PBE+U predicts that MnBiVO5 (P-1) has a calculated gap between occupied and unoccupied bands at the sampled k-points (may overestimate the band gap, reported as 0 below 0.1 eV) of 2.12 eV.

GGA-PBE predicts that BInN2 (Cm) has an effective mass of electrons of 0.18 m0.